compound	system	method	mean travel of the anions relative to the cations [Å]	effective charge of an anion over its travel [e]
polar Pca2₁ phase of ZrO2 with 6.25 cat.% La and compensating vacancies on 1.56% of O sites	film orientation (111), biaxial strain 0%, one Zr30La2O63 SQS, switching path: uniform, polar ↔ spacer layer swap	r2SCAN+rVV10	0.507	-1.97
polar Pca2₁ phase of ZrO2 with 6.25 cat.% Lu and compensating vacancies on 1.56% of O sites	film orientation (001), biaxial strain 0%, one Zr30Lu2O63 SQS, switching path: uniform, polar ↔ spacer layer swap	r2SCAN+rVV10	0.533	-1.97